Computed values

PET-OMAD-S (machine-learned potential) run on MgCdGe2P3As [P1] finished: volume = 22.6 A^3/atom
revTPSS run on Mn2FeGa [F-43m] finished: electronic density of states near the Fermi level (within about 0.2 eV) = 0.882 states/eV per atom, Fermi-surface average of v_F = 1.718 10⁵ m/s, electron spin polarization in an energy window around E_F = 26.43 %, largest local magnetic moment (spin contribution) = 3.033 Bohr magnetons